{"formula": "fluorinated silicate glass (SiOF) containing 7 at.% F (Si36F8O68 cell)", "case": "reaction Si-F + H2 → Si-H + HF of one molecule with one Si-F bond, at one 1.58 Å bond picked as typical, with the attacked Si bonded to F at 1.58, O at 1.61, O at 1.61 and O at 1.61 Å, and the leaving F to 1 Si, in the product", "xc": "r2SCAN+rVV10", "remark": "the glass is a bond-switching model", "distance from the attacked Si to the molecule's attacking H [Å]": 1.46}
{"formula": "P replacing Si at the coincidence heterointerface of the tetragonal polymorph of MoSi2, (110) face, and the Ti-terminated (111) face of TiN", "case": "substituting at the most open Si lattice site, areal density one solute per 0.71 nm², 4:9 cell matching, rotation angle 0.1°, TiN in-plane strains of 0.9% and 0.6%", "xc": "DFT (r2SCAN)", "remark": "not checked against measurements; an idealized interface, with no sites tried inside the TiN", "segregation energy from a substitutional site in bulk MoSi2 (negative if bound) [eV]": -0.21}
{"formula": "N_O in low-density a-InGaZnO4 (5.24 g/cm³)", "case": "O site originally coordinated by two Ga at 1.82 and 1.89 Å and one Zn at 2.03 Å", "xc": "DFT (r2SCAN)", "remark": "a learned potential made the glass; not checked against measurements, and a related check on crystals missed; a single hole may be bound too weakly; one site in one model; the holes would rather be in the valence band", "effective correlation energy U [eV]": 0.84}
{"formula": "gas-phase dissociative ionization e⁻ + ZrCl4(OMe2) → ZrCl3(OMe2) + Cl⁺ + 2 e⁻", "xc": "r2SCAN-D4//ωB97X-D3(BJ)", "remark": "not checked against measurements", "thermochemical threshold energy at 0 K [eV]": 17.79}